First-principles data

We ran harmonic transition-state theory on RPBE//rev-vdW-DF2 on the surface reaction CH₂CH* → CH₂* + CH* on the Si termination of HfSi(210) indexed with b < c < a and found that its log10 kf(200 °C) in s⁻¹ is -4.4, its log10 kf(300 °C) in s⁻¹ is -1.3, its log10 kf(400 °C) in s⁻¹ is 0.9 and its log10 of the reverse rate constant in s⁻¹ at 300 °C, per site at unit coverages is -1.2.